Computed values

According to HSE, a complex of a substitutional yttrium impurity at the zirconium site and a substitutional fluorine impurity at the oxygen site (Y_Zr–F_O) in O4SiZr (space group No. 141) (charge +1, spin 1/2, about C1 symmetry, nucleus: Si with 4 O at 1.60 to 1.67 Å, 1.67 Å from the atom with the most spin) (remark: the isotropic part lacks core polarization) has an isotropic ²⁹Si hyperfine coupling a of 22.0 MHz and an axial ²⁹Si hyperfine coupling b (A∥ = a + 2b) of -0.73 MHz.
According to r2SCAN ΔSCF on r2SCAN+rVV10 geometries, a surface Y atom (bonded to 5 O, and to O of the adsorbate; 1.5 Å below the adsorbate-free surface's top heavy atom; one of 2 alike) beside reacted hexafluoroacetylacetone (enol) (split into C5HF6O2 (on Y) and H (on O)) on hydroxylated bixbyite Y2O3(111) surface with 3.1 bridging OH groups per nm² (coverage = 0.52/nm2) (remark: its lab check passed, but had no case like this; its calibration, in a metal, may not carry over; other products may be lower; less sure for a transition metal in a compound) has a core-level Y 3d5/2 binding energy (from the vacuum level of the adsorbate-free surface, calibrated to one measured line) of 160.25 eV.
According to LDA, gallium-doped ZrO2, antipolar orthorhombic phase (Pbca), 12.5% of cation sites doped, 3.12% of oxygen sites vacant as compensation (in-plane cell vectors of the polar phase's (001) plane scaled by +2% biaxial strain, own orientation of lowest energy, one special quasi-random Zr28Ga4O62 cell) (remark: not checked against measurements) has a shortest edge of the pseudocubic cell of 4.874 Å, a middle edge of the pseudocubic cell of 5.103 Å and a longest edge of the pseudocubic cell of 5.295 Å.
At the r2SCAN on HSE06 geometries level, a substitutional titanium impurity at the gallium site (Ti_Ga) in AsGa (charge 0, spin 1/2, about D2d symmetry, nucleus: Ti with 4 As at 2.51 to 2.52 Å, part of the defect and with the most spin) (remark: transition-metal guests' couplings missed their lab check; the orbital term is left out, and may be large; in a test radical the isotropic part was over 25% off the all-electron value) shows an axial ⁴⁷Ti hyperfine coupling b (A∥ = a + 2b) of 11.6 MHz.